wurtzite gallium(III) nitride in P63mc, (Fe_Ga + As_N) complex, charge +1, spin 2, about C3v symmetry, nucleus: Ga with 4 N at 1.94 to 2.00 Å, 4.66 Å from the atom with the most spin | HSE06 (remark: may be spin-contaminated; the isotropic part lacks core polarization) | gallium-69 hyperfine parameter along the principal axis of weakest coupling: 1.02 MHz | ⁶⁹Ga principal hyperfine coupling constant (second largest in magnitude): 1.02 MHz | largest-magnitude principal value of the ⁶⁹Ga hyperfine tensor: 2.80 MHz
rutile (titania), (V_O + Ga_Ti) complex, charge +2, spin 1/2, about C1 symmetry, nucleus: Ga with 5 O at 1.84 to 2.02 Å, part of the defect, 2.02 Å from the atom with the most spin | HSE06 (remark: the isotropic part lacks core polarization) | gallium-69 hyperfine parameter along the principal axis of weakest coupling: -56.9 MHz | ⁶⁹Ga principal hyperfine coupling constant (second largest in magnitude): -58.8 MHz | largest-magnitude principal value of the ⁶⁹Ga hyperfine tensor: -63.1 MHz
zinc-blende gallium(III) phosphide, (V_Ga + N_P) complex, charge -2, spin 1/2, about C1 symmetry, nucleus: Ga with 4 P at 2.37 to 2.41 Å, 5.58 Å from the atom with the most spin | HSE06 (remark: the isotropic part lacks core polarization) | gallium-69 hyperfine parameter along the principal axis of weakest coupling: 32.6 MHz | ⁶⁹Ga principal hyperfine coupling constant (second largest in magnitude): 35.2 MHz | largest-magnitude principal value of the ⁶⁹Ga hyperfine tensor: 60.7 MHz
m-zirconium oxide, (Si_Zr + Ga_Zr) complex, charge 0, spin 1/2, about C1 symmetry, nucleus: Ga with 6 O at 1.92 to 2.10 Å, part of the defect, 4.93 Å from the atom with the most spin | HSE06 (remark: a lower, rearranged state exists; the isotropic part lacks core polarization) | gallium-69 hyperfine parameter along the principal axis of weakest coupling: 0.03 MHz | ⁶⁹Ga principal hyperfine coupling constant (second largest in magnitude): -0.07 MHz | largest-magnitude principal value of the ⁶⁹Ga hyperfine tensor: 0.73 MHz